rev-vdW-DF2 run on Ta₂PdS₆ (space group C2/m) finished: formation energy = -0.92 eV/atom
r2SCAN meta-GGA run on LaCuS₂ (space group P2₁/c) finished: formation energy = -1.69 eV/atom
r2SCAN meta-GGA run on MnFe₂Ga₃ (space group P4/mmm) finished: formation energy = -0.13 eV/atom
r2SCAN meta-GGA run on Mn₃N (space group P6₃22) finished: formation energy = -0.34 eV/atom [experimental value: Mn3N (phase not stated): formation enthalpy -31.2 kcal/mol (298 K)]
r2SCAN meta-GGA run on Ni12P5 (space group I4/m) finished: formation energy = -0.48 eV/atom
r2SCAN meta-GGA run on chalcopyrite ZnSnP₂ finished: formation energy = -0.27 eV/atom [experimental value: formation enthalpy -86.6 kJ/mol]
r2SCAN meta-GGA run on YNi₄Al (space group Cmmm) finished: formation energy = -0.49 eV/atom
r2SCAN+U run on Sr2La2CoFeO8 (space group Pm) finished: formation energy = -2.81 eV/atom